Simulation summary

WSSe, sheet / HSE06@PBE / theoretical smallest direct gap: 2.228 eV